compound & symmetry & case & functional & remark & result \\
\hline
hydroxylated α-Al2O3(0001), with 15.3 bridging OH per nm² & - & reaction O-H* + ZnMe2 → O-ZnMe* + CH4 (first ligand exchange), 1.37 nm² cell & r²SCAN+rVV10 & - & ZPE correction to the activation energy relative to the adsorbed state -0.13 eV; zero-point energy of the transition state relative to that of the isolated reactants -0.09 eV; ΔZPE of adsorption prior to reaction 0.04 eV; ZPE correction to the reaction energy from separated reactants to separated products -0.01 eV \\
amorphous In-Ga-Zn oxide (In:Ga:Zn = 2:3:1) & - & O atom (bonded to 3 Ga; 2.67 Å from the defect) at an O vacancy holding one H (charge +1; as H on metal; the missing O was bonded to 1 In and 2 Ga; nearest metals Ga at 1.8 Å, In at 1.9 Å, Ga at 2.8 Å, Ga at 3.3 Å and Ga at 3.4 Å) & r2SCAN meta-GGA & not checked against measurements; a learned potential made the glass; without the cell's charged background, about 0.2 eV higher per unit of positive charge; with the core hole its sign may differ & initial-state chemical shift of the O 1s binding energy from its mean in the defect-free film 0.49 eV; initial-state O 1s core-level binding energy shift relative to the same atom in the defect-free structure 0.03 eV \\
a single Y adatom on bare TiN(111), ending in Ti & - & - & rev-vdW-DF2 & the same calculation in r2SCAN+rVV10 missed its lab check on barriers; the program warned about an electronic state & activation energy for adatom hopping along the easiest direction 0.060 eV \\
gaseous Hf(OMe)4(thf) & - & name: tetramethoxo(tetrahydrofuran)hafnium & binary-encounter-Bethe (BEB) theory on Hartree-Fock orbitals with an ωB97M-V threshold & not checked against measurements & Maxwellian electron-impact ionization rate coefficient at T$_{e}$ = 2 eV 5.6e-16 m³/s; Maxwellian electron-impact ionization rate coefficient at T$_{e}$ = 3 eV 4.8e-15 m³/s; Maxwellian electron-impact ionization rate coefficient at T$_{e}$ = 5 eV 3.4e-14 m³/s; Maxwellian electron-impact ionization rate coefficient at T$_{e}$ = 10 eV 2e-13 m³/s \\
protolytic ligand substitution of RhF$_{6}$(g) with (CH$_{3}$)$_{3}$CNH$_{2}$(g) that produces Rh((CH$_{3}$)$_{3}$CNH)F$_{5}$(g) and releases HF(g) & - & - & ωB97M-V//ωB97X-D3(BJ) & this method missed its lab check on activation energies & enthalpy of activation at 298 K relative to the separated reactants on the quartet path -104.9 kJ/mol \\
dissociation of adsorbed SiH$_{2}$Cl$_{2}$ into adsorbed SiHCl$_{2}$ and H on O-covered, Si-terminated tetragonal WSi$_{2}$(112) (14.5 O nm⁻²) & - & A = 1.24 nm² & harmonic transition-state theory on r²SCAN+rVV10//rev-vdW-DF2 & the same calculation in rev-vdW-DF2 missed its lab check on clean surfaces' barriers; the layer has a lower arrangement that the search missed; the barrier may be too high, as the path starts above the reactants' lowest state; the surface itself rearranges; the layer rearranges into a higher form than its reference, and a lower one may exist; may include a further rebuilding of the surface & base-10 logarithm of the reaction probability per incident gas molecule at 300 °C, if not blocked by the layer -23.7 \\
monoclinic ZrO$_{2}$ & P2$_{1}$/c, monoclinic & N-on-O substitution, O sublattice position coordinated by 3 Zr atoms, mean separation 2.09 Å, total spin magnetization 0 μB (charge state +5), 1 μB (charge state +4) & DD-r²SCAN & it has rearranged away from the named sites; the host also self-traps holes; such values missed their lab check & vertical photoionisation energy for hole release from charge state +5 2.51 eV \\
the reaction N2O* → NO* + N* on Ru(0001) precovered with 2.9 CH2CHCH2 per nm² & - & 1.02 nm² cell & optB88-vdW//rev-vdW-DF2 & the same calculation in rev-vdW-DF2 missed its lab check on clean surfaces' barriers; the clean surface's value is doubtful & coverage-induced shift of the transition-state energy from its clean-surface value, both relative to the gas phase -0.28 eV \\
the reaction Al(CH3CH(CH2)CH3)2(Cp)* → Al(CH3CH(CH2)CH3)(Cp)* + CH3CH(CH2)CH3* on Al-terminated Ni2Al3(10-11) & - & - & harmonic transition-state theory on RPBE//rev-vdW-DF2 & an adsorbate's ring lies on the surface, and has nearly left its metal & log10(k$_{f}$/s⁻¹) at 200 °C 7.6; log10(k$_{f}$/s⁻¹) at 300 °C 8.4; log10(k$_{f}$/s⁻¹) at 400 °C 9.0 \\
wurtzite Al$_{0.67}$Sc$_{0.33}$N(0001) film sandwiched between two Pt(111) electrodes under short-circuit boundary conditions & - & 8 cation planes thick, ordered alloy with zigzag chains of the rarer cation, fcc Pt strained to fit the film, abrupt single-domain model, with Sc in place of all the outermost cations at its top interface & PBEsol on r²SCAN+rVV10 geometries & not checked against measurements; a band edge may be pinned at the Fermi level; such voltages were far off in lab checks, mostly with the wrong sign & built-in potential V$_{bi}$ (n-type Schottky barrier at the top electrode minus that at the bottom, at D = 0) 0.57 V \\
the aqueous cleavage of the Si-O bond of SiF3-OSiH3 (a cluster model of SiO2) by F⁻ & - & 4 further explicit waters, etchant at 1 mol/L, associative path & ωB97M-V/SMD//B3LYP-D4 & this method missed its lab check & effective activation Gibbs energy at 25 °C (maximum rise above the lowest preceding minimum, reactants included) 33.9 kJ/mol; log10 k (Eyring, per bond, k in s⁻¹, 25 °C, 1 M etchant) 6.9 \\
Ga at the coincidence interface of Mo(110) with bcc Ta(110) & - & one solute atom per 0.63 nm², matched at 9:8 surface cells, rotated by 19.5°, Ta strained by 1.1% and 1.1% & r2SCAN meta-GGA & not checked against measurements; an idealized interface, with no sites tried inside the Ta; an atom of the conductor has entered the other material & impurity segregation energy at the cleaved Ta surface with respect to a substitutional site in the Mo bulk (negative values favour segregation) -1.53 eV \\